DFT results

the reaction SiH4* + Br* → SiH3* + HBr* on Mo(110) / optB88-vdW//rev-vdW-DF2 (remark: not checked against measurements) / ΔrE for separately adsorbed species: 2.20 eV